First-principles data

At the PET-MAD-S 1.6 (machine-learned potential) level, the (11-20) facet of rhombohedral As3Ga2In2Sb (R3m, No. 160) (6.4 Å film) shows a surface energy γ of 0.60 J m⁻². According to BLYP, the (001) facet of scheelite-type AgO4Re (11.3 Å film) (remark: doubtful: it includes the strain energy of another functional's geometry) has a surface energy γ of -0.03 J m⁻².